S [Cmcm], at 6 GPa
functional: r2SCAN meta-GGA
remark: doubtful
hole mass (harmonic mean over directions): 0.402 m_e